Computed values

At the hybrid DFT (HSE06) level, CsRbCl<sub>2</sub>F<sub>8</sub> (I-4) shows a calculated band-gap energy of 5.29 eV.

According to DFT (r2SCAN), CaIr<sub>2</sub>AlSi (P4/nmm) has an elastic constant C<sub>11</sub> of 240 GPa, an elastic constant C<sub>12</sub> of 102 GPa, an elastic constant C<sub>13</sub> of 120 GPa, an elastic constant C<sub>33</sub> of 229 GPa, an elastic constant C<sub>44</sub> of 55.3 GPa and an elastic constant C<sub>66</sub> of 89.1 GPa.